Computed values

Zr7P6Te2 in P-3m1
functional: r2SCAN+rVV10
largest principal value of the plasma frequency tensor: 4.28 eV
plasma frequency spread Δω_p (max − min): 2.96 eV